Simulation summary

Pd2Se3, neutral Se on the Pd site in a sheet, simulation box of 20 atoms by HISS → VBM depth below vacuum 5.70 eV
Rb2CaCl2I2 [I4/mmm], (100) surface, 5.3 Å film by r²SCAN → VBM depth below vacuum 6.03 eV